We ran DFT (r2SCAN) on Pd₂In₃ in P3̄m1, #164 ((0001) plane strained biaxially by -0.8%) and found that its average DOS within approximately ±0.2 eV of the Fermi level is 0.272 states/eV per atom.